Computed values

| Formula | Space group | System | Functional | Remark | Magnetic moment per atom [μB per atom] |
|---|---|---|---|---|---|
| FeCo5Li2 | I4/mmm | -1.6% [100] uniaxial strain | GGA-PBEsol | - | 1.2 |
| HfTaCoSi2 | I-4m2 | - | r²SCAN | - | 0.4 |
| AmO2 | I4_1/amd | - | r²SCAN-L | - | 1.7 |
| La2FePdGe4 | Amm2 | in the ferromagnetic phase | GGA-PBEsol | - | 0.1 |
| LaCr2Si2 | I4/mmm | -0.8% [110] uniaxial strain | BEEF-vdW | - | 0.0 |
| Mn2Ga3 | P-3m1 | (0001) plane strained biaxially by -1.2% | MS2 | - | 0.7 |
| FePt3Cu2 | P4/mmm | - | r²SCAN | - | 0.7 |
| Pu2SOCl2 | P-4m2 | - | LDA+U | - | 1.7 |
| KLiMnO2 | C2/m | antiferromagnetic order between adjacent (010) planes | TASK | - | 0.0 |
| FeCo3Pt | P21/m | +1.5% biaxial strain in the (001) plane | HSE | doubtful: the cells may be in different spin or electronic states, so their differences needn't come from the stated change | 1.9 |
| BaSrCrSnO6 | F-43m | - | SCAN | - | 0.2 |
| YCrNi4 | F-43m | - | r²SCAN | - | 1.0 |
| V2CrB6 | P6/mmm | - | r²SCAN+SOC | - | 0.1 |
| Co6VSi4 | P-6m2 | constrained to the Co6ZrSi4 lattice | GGA-PBEsol | - | 0.2 |
| YNiO2 | P4/mmm | on the lattice of LaNiO2 | HSE | doubtful | 0.2 |
| NaBaVF6 | P312 | +1% (0001) biaxial strain, out-of-plane dimension fixed | LDA | - | 0.2 |